Computed values

PET-MAD-S 1.6+D3(BJ) (machine-learned potential) predicts that TaInS2Se2 (space group Pm, No. 6) (biaxial ε∥ = -0.5%, (100) plane) has a softest optical mode frequency at q = 0 (negative if unstable) of -62.67 cm⁻¹.

DFT-PBE predicts that half-Heusler yttrium palladium bismuthide has a softest optical mode frequency at q = 0 (negative if unstable) of 122.8 cm⁻¹.